First-principles data

At the LDA level, a (001)-oriented surface of SC16 gallium monoarsenide (Pa-3) (7.1 Å thick) shows an ionization potential of 5.38 eV. Measurements on GaAs (F-43m) find an ionisation energy of 5.25 eV ((001) face, c(4x4) reconstruction, work function plus Fermi level position 0.4 eV). At the WC level, a (11-20)-oriented surface of magnesium zinc oxide MgZnO2 (R3m) (9.8 Å thick) shows an ionization potential of 5.63 eV. At the HSE06@PBE level, the (11-20) surface of Pb2SnS2Se (P3m1) (6.4 Å film) shows an ionization potential of 4.64 eV. At the PBE level, a (110)-oriented surface of mercury(II) telluride (F-43m) (4.6 Å thick) shows an ionization potential of 4.94 eV. In the lab, HgTe (F-43m) shows an ionisation energy of 5.5 eV (photoelectric threshold).